Computed values

Task: estimate the PBE result for an ultrathin sheet of germanium selenide (biaxial strain ε_∥ = -3%) (remark: doubtful: the k-points may have missed a band edge, or a crossing of bands).
Answer: VBM depth below vacuum 3.99 eV

Q: What does PBE give for hexagonal BiC2Ta in P63mc, no. 186 (lattice fixed to that of BiVC2)?
A: The hole effective mass m_h* harmonically averaged over directions is 0.353 m₀.

Q: What does PBEsol give for orthorhombic barium nickel fluoride in Cmc21, no. 36 (uniaxially strained by -1.5% along [100]) (remark: doubtful)?
A: The electron effective mass is 1.67 m₀.

Task: estimate the PW91 result for tetragonal CuIn in P4/mmm, no. 123 (lattice fixed to that of AgIn).
Answer: near-Fermi-level density of states (DOS, window half-width ≈ 0.2 eV) 0.404 states/eV per atom and mean carrier speed at the Fermi energy 11.09 10⁵ m/s